an optimally tuned hybrid (PBE-based) gives Zn2TaN3 (Cmc21) a tuned short-range exact-exchange mixing parameter of 19.0 % and a spatial spread of the Wannier orbital on which the hybrid functional is tuned of 1.79 Å².
an optimally tuned hybrid (PBE-based) gives Ag2PbGeS4 (Ama2) a tuned short-range exact-exchange mixing parameter of 22.3 % and a spatial spread of the Wannier orbital on which the hybrid functional is tuned of 3.02 Å².
an optimally tuned hybrid (PBE-based) predicts that Ag3CsSe2 (No. 12) has a tuned short-range exact-exchange mixing parameter of 27.0 % and a spatial spread of the Wannier orbital on which the hybrid functional is tuned of 2.97 Å².
an optimally tuned hybrid (PBE-based) predicts that Zn4Se3S (P-43m) has a tuned short-range exact-exchange mixing parameter of 33.5 % and a spatial spread of the Wannier orbital on which the hybrid functional is tuned of 3.01 Å².
an optimally tuned hybrid (PBE-based) gives Al2Zn2O5 (No. 160) a tuned short-range exact-exchange mixing parameter of 34.5 % and a spatial spread of the Wannier orbital on which the hybrid functional is tuned of 0.81 Å².
an optimally tuned hybrid (PBE-based) predicts that ordered In0.5Ga0.5O (No. 46) has a tuned short-range exact-exchange mixing parameter of 33.9 % and a spatial spread of the Wannier orbital on which the hybrid functional is tuned of 2.86 Å².
an optimally tuned hybrid (PBE-based) predicts that W2ScAuO8 (No. 13) has a tuned short-range exact-exchange mixing parameter of 33.1 % and a spatial spread of the Wannier orbital on which the hybrid functional is tuned of 1.35 Å².
an optimally tuned hybrid (PBE-based) predicts that La2Pt2O7 (Fd-3m) has a tuned short-range exact-exchange mixing parameter of 19.7 % and a spatial spread of the Wannier orbital on which the hybrid functional is tuned of 1.14 Å².
an optimally tuned hybrid (PBE-based) predicts that AsSe2 (No. 5) has a tuned short-range exact-exchange mixing parameter of 27.2 % and a spatial spread of the Wannier orbital on which the hybrid functional is tuned of 2.42 Å².
an optimally tuned hybrid (PBE-based) predicts that Ta2Sr2O7 (No. 63) has a tuned short-range exact-exchange mixing parameter of 26.0 % and a spatial spread of the Wannier orbital on which the hybrid functional is tuned of 1.08 Å².
an optimally tuned hybrid (PBE-based) predicts that RbLuZnSe3 (Cmcm) has a tuned short-range exact-exchange mixing parameter of 38.1 % and a spatial spread of the Wannier orbital on which the hybrid functional is tuned of 2.42 Å².
an optimally tuned hybrid (PBE-based) predicts that SnSrS3 (No. 62) has a tuned short-range exact-exchange mixing parameter of 30.9 % and a spatial spread of the Wannier orbital on which the hybrid functional is tuned of 2.22 Å².
an optimally tuned hybrid (PBE-based) gives Ag2GeTeS2 (No. 9) a tuned short-range exact-exchange mixing parameter of 30.7 % and a spatial spread of the Wannier orbital on which the hybrid functional is tuned of 2.93 Å².
an optimally tuned hybrid (PBE-based) predicts that CdHgCa14O16 (No. 123) has a tuned short-range exact-exchange mixing parameter of 29.0 % and a spatial spread of the Wannier orbital on which the hybrid functional is tuned of 1.13 Å².
an optimally tuned hybrid (PBE-based) gives In2Cd3Se6 (No. 146) a tuned short-range exact-exchange mixing parameter of 34.5 % and a spatial spread of the Wannier orbital on which the hybrid functional is tuned of 2.84 Å².
an optimally tuned hybrid (PBE-based) gives CsSrP (P4/nmm) a tuned short-range exact-exchange mixing parameter of 24.7 % and a spatial spread of the Wannier orbital on which the hybrid functional is tuned of 4.36 Å².
an optimally tuned hybrid (PBE-based) predicts that In2ZnPbO6 (No. 146) has a tuned short-range exact-exchange mixing parameter of 19.8 % and a spatial spread of the Wannier orbital on which the hybrid functional is tuned of 1.17 Å².
an optimally tuned hybrid (PBE-based) gives InNbO3 (C2/m) a tuned short-range exact-exchange mixing parameter of 47.0 % and a spatial spread of the Wannier orbital on which the hybrid functional is tuned of 2.57 Å².
an optimally tuned hybrid (PBE-based) gives GaRb3O3 (No. 12) a tuned short-range exact-exchange mixing parameter of 26.6 % and a spatial spread of the Wannier orbital on which the hybrid functional is tuned of 1.88 Å².
an optimally tuned hybrid (PBE-based) predicts that Al2Cu2SeS3 (No. 5) has a tuned short-range exact-exchange mixing parameter of 26.3 % and a spatial spread of the Wannier orbital on which the hybrid functional is tuned of 3.38 Å².
an optimally tuned hybrid (PBE-based) predicts that SnTi3Y4O14 (No. 166) has a tuned short-range exact-exchange mixing parameter of 22.7 % and a spatial spread of the Wannier orbital on which the hybrid functional is tuned of 1.24 Å².
an optimally tuned hybrid (PBE-based) predicts that dolomite-type MgSnB2O6 has a tuned short-range exact-exchange mixing parameter of 31.5 % and a spatial spread of the Wannier orbital on which the hybrid functional is tuned of 0.89 Å².
an optimally tuned hybrid (PBE-based) predicts that wurtz-stannite GaCd2AgS4 has a tuned short-range exact-exchange mixing parameter of 27.9 % and a spatial spread of the Wannier orbital on which the hybrid functional is tuned of 2.56 Å².
an optimally tuned hybrid (PBE-based) gives Ta3YO9 (No. 4) a tuned short-range exact-exchange mixing parameter of 23.1 % and a spatial spread of the Wannier orbital on which the hybrid functional is tuned of 1.16 Å².